Calculated properties

Cd4NaP3 (11-20) surface in R-3m, no. 166, 8.6 Å film; PBEsol+D3(BJ) (remark: doubtful: it includes the strain energy of another functional's geometry); specific surface energy: 0.94 J/m2
Cu2SiS3 (010) surface in Fdd2, no. 43, 5.5 Å film; LDA (remark: doubtful: it includes the strain energy of another functional's geometry); specific surface energy: 0.61 J/m2
W4Nb5 (100) surface in I4/mmm, no. 139, 9.7 Å film; r2SCAN; specific surface energy: 3.80 J/m2
SrCaTi2O6 in I-42m, (100) surface, 5.4 Å film; BEEF-vdW (remark: doubtful: it includes the strain energy of another functional's geometry); specific surface energy: 0.84 J/m2
AuCoS2 in R-3m, (11-20) surface, 10.0 Å film; PET-OMat-S (machine-learned potential); specific surface energy: 0.64 J/m2
Mg4IrPtSi2 in P-6m2, (11-20) surface, 4.2 Å film; PET-OMat-S (machine-learned potential); specific surface energy: 1.09 J/m2
InZnCsCl6 (11-20) surface in P312, no. 149, 9.7 Å film; PET-OMat-S (machine-learned potential); specific surface energy: 0.07 J/m2
SnMn3 (10-10) surface in P63/mmc, no. 194, 4.6 Å film; r2SCAN (remark: doubtful); specific surface energy: 1.02 J/m2
TaZrSi (100) surface in P4/nmm, no. 129, 7.6 Å film; HSE06 (remark: doubtful: it includes the strain energy of another functional's geometry); specific surface energy: 2.66 J/m2
Ti2Ir3Sn2 in R3m, (11-20) surface, 4.4 Å film; r2SCAN; specific surface energy: 1.49 J/m2
In2GaP2Sb in Cm, (010) surface, 6.3 Å film; PBEsol; specific surface energy: 0.61 J/m2
PdAu6In2 in C2/m, (001) surface, 8.0 Å film; r2SCAN; specific surface energy: 0.95 J/m2